We ran r²SCAN on a Zn atom (bonded to 5 O; 2.94 Å from the defect) at an O vacancy (charge 0; the missing O was bonded to 2 In and 2 Ga; nearest metals Ga at 1.6 Å, In at 1.8 Å, In at 2.5 Å, Ga at 2.8 Å and Zn at 2.9 Å) in amorphous In-Ga-Zn oxide (In:Ga:Zn = 2:3:1) (remark: such values missed their lab check; a learned potential made the glass) and found that its ⁶⁷Zn C_Q is -7.7 MHz and its asymmetry parameter η of the electric field gradient tensor is 0.76.